DFT results

At the r2SCAN+U shifted to the HSE06 gap level, triclinic MnCr2VO6 in P1 shows a refractive index at 589 nm at 43° to the c axis of 2.91, a refractive index at 589 nm at 52° to the c axis of 3.21 and a n(589 nm) at 25° from the b axis of 3.26.
At the r2SCAN+rVV10 shifted to the HSE06 gap level, C18H28MnN6O2S2 in P-1 shows a refractive index at 589 nm for light polarized at 39° to a of 1.62, a refractive index at 589 nm at 8° to the c axis of 1.78 and a n(589 nm) at 29° from the b axis of 1.81.